DFT results

HSE06-D3(BJ)//r2SCAN+rVV10 with a ωB97M-V cluster correction predicts that the etch step (*Si)SiF3 + *Si-F → *Si-*Si + SiF4(g) (SiF4 leaving, with a neighbour's F; once the site has reacted with 2 F2) on F/Si(110) at a coverage of one F on every top-layer Si atom (lateral cell size: 1.25 nm²) (remark: not checked against measurements; may include the relief of strain in an etched pit) has a reaction energy (to the adsorbed products, before desorption) of -1.05 eV. RPBE//rev-vdW-DF2 gives the CH2C(O)CHCCHC + O → CHC(O)CHCCHC + OH reaction with all species adsorbed on Ru(0001) (remark: not checked against measurements) a reaction energy at infinite separation of the adsorbed species of 1.01 eV. rev-vdW-DF2 predicts that the reaction Ni(CH2CHCH)* → Ni* + CH2CHCH* on Al/Ni-terminated NiAl(110) precovered with 6.4 Al(CH3) per nm² (periodic surface cell of 0.94 square nanometres) (remark: this method puts whole depositions too far uphill; the layer rearranges into a higher form than its reference, and a lower one may exist; an adsorbed state may be short-lived) has a reaction energy at infinite separation of the adsorbed species of -0.32 eV. r2SCAN+rVV10//rev-vdW-DF2 gives the reaction Si2H6* + Cl* → SiH3SiH2* + HCl* on Mo(110) precovered with 8.9 Cl per nm² (1.12 nm² cell) (remark: not checked against measurements; an adsorbed state may be short-lived) a reaction energy at infinite separation of the adsorbed species of 0.90 eV. rev-vdW-DF2 predicts that the Langmuir–Hinshelwood step RhCl(PF3)2(a) + Al(a) → Rh(PF3)2(a) + AlCl(a) on the Al/Rh-terminated (110) face of RhAl (remark: this method puts whole depositions too far uphill) has a reaction energy at infinite separation of the adsorbed species of -1.63 eV. ωB97M-V//r2SCAN+rVV10 gives the reaction O-H* + MoO2Cl2 → O-MoO2Cl* + HCl at a full inhibitor layer of butylamine (bound by BuNH2 + OH* → C4H10N* + H2O; 3.6 per nm²) on amorphous Al$_2$O$_3$ with 7.2 OH per 100 Å² of surface (1.11 nm² periodic slab model) (remark: not checked against measurements; one patch of a glass that a learned potential made; the separated products may be too high; the slab has a lower form) an overall reaction energy, separated reactants to separated products of -0.31 eV. rev-vdW-DF2//r2SCAN+rVV10 gives the reaction W(CO)6 → W(CO)5* + CO* on clean (110) surface of tungsten (1.13 nm² periodic slab model) (remark: not checked against measurements; other bonds change too) an E(adsorbed products) − E(separated reactants), with the surface annealed of -5.34 eV. RPBE//r2SCAN+rVV10 predicts that the reaction SiH2(g) → SiH2* (addition to dangling bonds; one Si atom bonds to the bare site) at a bare C atom at a step's edge on otherwise H-passivated 4H-SiC(0001) surface with bilayer-high steps (H adsorbed on a neighbouring C atom, 2.62 nm² slab cell) (remark: not checked against measurements; a structure isn't fully relaxed) has an E$_{rxn}$ (product vs. separated reactants) of -2.40 eV.